Simulation summary

ZrVO4 [P2/c], (010) surface
functional: band alignment (HSE06, as a correction to r²SCAN+rVV10)
remark: about 0.5 eV less on a face of like energy
HSE06 hole injection barrier from CdTe at the lowest-energy surface: 1.68 eV